DFT results

compound & space group & system & functional & electronic DOS in a window of about ±0.2 eV centered on the Fermi energy [states/eV per atom] \\
\hline
ordered W₀.₅Mo₀.₅(110) & Cmme & 5.1 Å film & PBEsol & 1.048 \\